* Zn2STe [P3m1], -3% biaxial strain in the (0001) plane: PBEsol strain perpendicular to the (0001) plane 1.823 %